Within isotropic Eliashberg theory in PBEsol, AlSc3B in Pm-3m, cubic is found to have an isotropic Migdal–Eliashberg critical temperature of 7.3 K.
Within isotropic Eliashberg theory in PBEsol, HfTcSb in I4/mmm is found to have an isotropic Migdal–Eliashberg critical temperature of 0.2 K.
IrYP in P6_3/mmc, hexagonal was studied in isotropic Eliashberg theory in PBEsol, where its isotropic Migdal–Eliashberg critical temperature equals 7.1 K.
GaSrSi in P6_3/mmc, hexagonal was studied in isotropic Eliashberg theory in PBEsol, where its isotropic Migdal–Eliashberg critical temperature equals 7.5 K.
Within isotropic Eliashberg theory in PBEsol, SnHf2N MAX phase is found to have an isotropic Migdal–Eliashberg critical temperature of 0.6 K.
Within isotropic Eliashberg theory in r2SCAN, Nb12Ge3Sb in Fm-3, cubic is found to have an isotropic Migdal–Eliashberg critical temperature of 23.2 K.
LiCa in Pm-3m was studied in isotropic Eliashberg theory in PBEsol, where its isotropic Migdal–Eliashberg critical temperature equals 0.0 K.
Within isotropic Eliashberg theory in PBEsol, GaInLa6 in P4/mmm, tetragonal is found to have an isotropic Migdal–Eliashberg critical temperature of 11.0 K.
γ-Rh2SrAs2 was studied in isotropic Eliashberg theory in PBEsol, where its isotropic Migdal–Eliashberg critical temperature equals 2.0 K.
Ca2LiSi2 in P4/mbm, tetragonal was studied in isotropic Eliashberg theory in r2SCAN, where its isotropic Migdal–Eliashberg critical temperature equals 0.0 K.
Pd2BaP2 in P4/mmm, tetragonal was studied in isotropic Eliashberg theory in PBEsol, where its isotropic Migdal–Eliashberg critical temperature equals 0.1 K.
Within isotropic Eliashberg theory in PBEsol, Mg3Ga2Al4 in P-62m is found to have an isotropic Migdal–Eliashberg critical temperature of 0.2 K.